Simulation summary

* tetragonal La2Te [I4/mmm, No. 139], substrate: InSb(001): r²SCAN+rVV10 ε_misfit on InSb(001) (best simple lattice match) 0.60 %, ε_misfit on InSb(001) (best match with symmetry retained) 0.60 %, ε_misfit for the best simple lattice match to InSb(001) without symmetry breaking 0.60 %, area of the smallest interface cell matching the InSb(001) substrate to within 2% 21 Å²